The reaction Ge2H6 → GeH2(GeH3)* + H* on bare Ge(100), with buckled dimers (p(2×2)) (1.28 nm² cell) was studied in r2SCAN+rVV10, where its length of the new Ge-Ge bond in the product equals 2.43 Å and its r(H–Ge) for the bond formed, product structure equals 1.55 angstrom.